Q: What does HSE06 give for H_O in a-InScO (In:Sc = 5:1) (5 sampled sites that can trap electrons, Fermi level at the conduction band minimum) (remark: a learned potential made the glass; not checked against measurements)?
A: The site fraction with stable q = +1 is 100 %.